With r2SCAN meta-GGA, we obtain for LaRh₃B₂ (101̄0) (#191) (terminated by half a layer of LaRh, with B beneath) a work function Φ of 2.98 eV. With r2SCAN meta-GGA, we obtain for YCo₃ (0001) (#166) (terminated by half a layer of Co, with Y beneath) a work function Φ of 2.79 eV. Calculations on BaPdTe (0001) (#194) (terminated by half a layer of Ba, with PdTe beneath) with r2SCAN+rVV10 (remark: The ionisation energy lies outside the usual range, so it may be wrong) yield a work function Φ of 1.74 eV. With r2SCAN meta-GGA, we obtain for Ca₅Ag₃ (001) (#140) (terminated by half a layer of Ag, with 2 Ca beneath) a work function Φ of 3.06 eV. Calculations on Ca₂Pd₃Al (101̄1) (#166) (terminated by half a layer of Pd, with Ca beneath) with r2SCAN meta-GGA yield a work function Φ of 2.76 eV. With r2SCAN meta-GGA, we obtain for Cr₃Ga (111) (#223) (terminated by half a layer of Ga, with 3 Cr beneath) a work function Φ of 4.05 eV. Calculations on the (131) surface of Y3Pd3InAl2 (Amm2) (ending in Al over Pd) with r2SCAN meta-GGA yield a work function Φ of 4.03 eV. With r2SCAN meta-GGA, we obtain for Sn₄P₃ (101̄1) (#166) (Sn-terminated, with P and P beneath) a work function Φ of 4.56 eV. Calculations on the (001) surface of HfFeSi2 (Immm) (ending in 2 Hf over 2 Si) with r2SCAN meta-GGA yield a work function Φ of 3.45 eV. With r2SCAN meta-GGA, we obtain for the (0001) surface of YIr3B2 (P6/mmm) (ending in 3 Ir over YB2) a work function Φ of 5.31 eV. Calculations on the (100) surface of Y2MgSi2 (P4/mbm) (ending in half a plane of Mg over Si) with r2SCAN meta-GGA yield a work function Φ of 3.86 eV. Calculations on YMgAl (112̄1) (#189) (MgAl-terminated, with Y beneath) with r2SCAN meta-GGA yield a work function Φ of 3.75 eV. Calculations on the (131) surface of GeSi15 (P-1) (ending in GeSi15 over GeSi15) with r2SCAN meta-GGA yield a work function Φ of 4.77 eV. With r2SCAN meta-GGA, we obtain for Y₆MgIn₅ (001) (#65) (terminated by half a layer of MgIn₂, with 3 Y beneath) a work function Φ of 3.77 eV. With r2SCAN meta-GGA, we obtain for SrCu₄As₂ (0001) (#166) (Cu-terminated, with Cu and As beneath) a work function Φ of 3.88 eV. Calculations on the (0001) surface of CuGePS (R3m) (ending in Cu over S) with r2SCAN meta-GGA yield a work function Φ of 3.64 eV.